1. dialuminum triselenide (Al2Se3) (space group #9), Mn at the Al position (Mn_Al), Wyck. 4a, frac. coords. 0 0.07 0, most defect-favoring growth limit: r2SCAN with HSE06 band edges formation energy with Fermi level at valence band top (charge +1) 0.62 eV, formation energy with Fermi level at valence band top (charge 0) 0.80 eV, formation energy with Fermi level at valence band top (charge -1) 1.43 eV
2. Sc-Ti-Pd compound Sc3TiPd4 (space group #139): r2SCAN universal anisotropy index 0.53
3. RbAuI2Br2 (space group #14), Mössbauer hyperfine parameters of 197Au: r2SCAN+rVV10 quadrupole splitting (Au) 0.91 mm/s, field gradient Vzz (Au) 8.43 ×10²¹ V/m², field gradient's asymmetry (Au) 0.35
4. Ba4NBr3 (space group Pmn21): r2SCAN+rVV10 energy above hull 37 meV/atom
5. barium scandium sulfide Ba3Sc2S6 (space group #139): r2SCAN + SOC undoped carriers of each sign (600 K) 1.7e+14 per cm³
6. HoMn4Al8 (space group I4/mmm): r2SCAN (remark: With all its spins parallel, the crystal lies 25 meV per spin above this order in r2SCAN, which is far less than in the model. So its spins don't follow the model, and none of these values can be relied on) Neel temperature without 4f moments 726 K, slowest magnon speed 54 km/s
7. Fe2AlGe (space group P4/mmm): r2SCAN + SOC orbital moments (spins along c, Fe) 0.069 μB, orbital moments (spins along a, Fe) 0.046 μB
8. BaSiN2 (space group #64), interstitial Ba (Ba_i), at the chemical potential limit most favorable to the defect: r2SCAN with HSE06 band edges (remark: further charges may be stable) formation energy with Fermi level at valence band top (charge +2) 2.10 eV, formation energy with Fermi level at valence band top (charge +1) 4.73 eV, formation energy with Fermi level at valence band top (charge 0) 7.83 eV
9. HfZr2NiIr2Al3 (space group #38): r2SCAN field gradient Vzz (Ir) 43.3 ×10²¹ V/m², field gradient's asymmetry (Ir) 0.04, quadrupole coupling size (Ir) 855 MHz, highest NQR line (Ir) 428 MHz
10. Li2HfO3 (space group C2/c), Al on Hf's site: r2SCAN with HSE06 band edges transition level above valence band (0/-1) 1.45 eV, transition level below conduction band (0/-1) 4.57 eV
11. Co-Pd compound CoPd3 (space group #139): r2SCAN + SOC magnetic anisotropy constant 1.22 MJ/m³, magnetic anisotropy energy 0.44 meV per magnetic atom, magnetic anisotropy field 4.7 T, magnetic hardness parameter 1.91, bound on the energy product 84 kJ/m³; vs experiment: Co0.25Pd0.75 (alloy, Fm-3m): magnetic anisotropy constant 0.07 MJ/m³ (perpendicular film anisotropy Ku = MsHk/2, 50 nm sputtered film on MgO seed, nominal composition, approximate)
12. Y7BBr12 (space group #148): r2SCAN+rVV10 formation energy -1.8 eV/atom
13. Cu3VTe3S (space group #160), Mo at the vanadium position (Mo_V): HSE06 (remark: further charges may be stable) transition level above valence band (+1/0) 0.40 eV, transition level below conduction band (+1/0) 0.64 eV, transition level above valence band (0/-1) 0.58 eV, transition level below conduction band (0/-1) 0.47 eV
14. C2/m Ni3Sn4(100)/I4_1/a CaMoO4(101): r2SCAN+rVV10 interface dipole 1.30 eV
15. calcium yttrium cobalt germanide CaYCo4Ge4 (space group #123): r2SCAN + SOC magnetic anisotropy constant -0.0088 MJ/m³, magnetic anisotropy energy -0.0022 meV per magnetic atom
16. m-zirconium(IV) oxide, Co at the Zr position (Co_Zr), at the chemical potential limit most favorable to the defect: r2SCAN with HSE06 band edges formation energy with Fermi level at valence band top (charge +3) 1.08 eV, formation energy with Fermi level at valence band top (charge +2) 0.96 eV, formation energy with Fermi level at valence band top (charge +1) 1.65 eV
17. xenotime YPO4 (space group I41/amd), Zr on Y's site: r2SCAN with HSE06 band edges transition level below conduction band (0/-1) 0.66 eV
18. LiCrHfS4 (space group Imma): r2SCAN + SOC orbital moments (spins along b, Cr) -0.018 μB, orbital moments (spins along a, Cr) -0.017 μB
19. sodium strontium platinum oxide NaSr3PtO6 (space group #167): HSE06 sizes of the largest moments within atomic spheres (Pt) 0.43 μB, sizes of the largest moments within atomic spheres (O) 0.12 μB
20. cadmium monoxide (CdO) (space group #156): HSE06 + SOC undoped conductivity over relaxation time (600 K) 0.00025 ×10¹⁸ per Ω m s, undoped conductivity over relaxation time (900 K) 0.014 ×10¹⁸ per Ω m s
21. HfCo2 deposited on GaN(000-1): r2SCAN interface energy 0.05 J/m²
22. barium bismuth oxide Ba2BiO4 (space group #5): r2SCAN shifted to the HSE06 gap refractive index at 589 nm 1.29
23. Ba-Cu-Au compound Ba8CuAu3 (space group #166), Mössbauer hyperfine parameters of 197Au: r2SCAN+rVV10 quadrupole splitting (Au) 0.28 mm/s, field gradient Vzz (Au) 2.68 ×10²¹ V/m², field gradient's asymmetry (Au) 0.05
24. CdIn4As4S (space group #160): r2SCAN+rVV10 vibrational free energy (200 K) -2 meV/atom
25. C16H13AuCl4N2 (space group Pc): r2SCAN+rVV10 field gradient Vzz (Au) -1.20 ×10²¹ V/m², field gradient's asymmetry (Au) 0.52, quadrupole coupling size (Au) 15.9 MHz, highest NQR line (Au) 8.31 MHz
26. Ba-Au-Al compound Ba3Au2Al3 (space group #63), Mössbauer hyperfine parameters of 197Au: r2SCAN quadrupole splitting (Au) 2.78 mm/s, field gradient Vzz (Au) 25.0 ×10²¹ V/m², field gradient's asymmetry (Au) 0.54
27. TiSnO4 (space group Cm), interstitial Ti, in the growth that favours it most: r2SCAN with HSE06 band edges (remark: further charges may be stable) formation energy with Fermi level at valence band top (charge +2) -2.67 eV
28. C6H4Br5Mo2S4 (space group #148): r2SCAN+rVV10 nearest neighbours (C–H) 1.08 Å, nearest neighbours (C–C) 1.34 Å, nearest neighbours (C–S) 1.72 Å, nearest neighbours (Mo–Br) 2.60 Å, nearest neighbours (H–Br) 3.00 Å
29. SrBi2HfO6 (space group R3): r2SCAN electron polaron mass 2.0 m_e
30. rubidium phosphinate (RbH2PO2) (space group #62), Cl at the O position (Cl_O): r2SCAN with HSE06 band edges (remark: further charges may be stable) zero phonon line (hole capture at charge -1) 3.60 eV, relaxation energy (hole capture at charge -1) 1.39 eV, mean phonon energy (hole capture at charge -1) 69 meV, classical barrier to nonradiative capture (hole capture at charge -1) 0.87 eV, emission peak if radiative (hole capture at charge -1) 2.21 eV, emission width at 300 K (hole capture at charge -1) 0.78 eV
31. monoclinic indium orthoniobate, Ti at the Nb position (Ti_Nb): r2SCAN with HSE06 band edges (remark: further charges may be stable) transition level above valence band (+1/-1) 1.15 eV, transition level below conduction band (+1/-1) 3.66 eV
32. SrWN3 (space group P1): r2SCAN rms displacement along one axis at 298 K (Sr) 0.083 Å, rms displacement along one axis at 298 K (W) 0.058 Å, rms displacement along one axis at 298 K (N) 0.083 Å